HSE06 gives MgBeTe2 [I-42d] an average volume per atom of 28 A^3/atom.

r²SCAN gives Tl9BiTe6 [I4/m] (no spin) an average volume per atom of 34 A^3/atom.

r2SCAN+rVV10 gives Tl2CuVSe4 [C2/c] an average volume per atom of 26 A^3/atom.

HSE06 gives Zn5SbO7F [P2_13] an average volume per atom of 11 A^3/atom.

r²SCAN predicts that Li2Sc3Zr5N9 [Pm] has an average volume per atom of 11 A^3/atom.

r²SCAN predicts that CaMgS2 [R-3m] has an average volume per atom of 20 A^3/atom.

r2SCAN+rVV10 predicts that Li2AgAlAs2 [P4_2/nnm] has an average volume per atom of 18 A^3/atom.

r²SCAN predicts that Sc10Sn6N [P-31m] has an average volume per atom of 22 A^3/atom.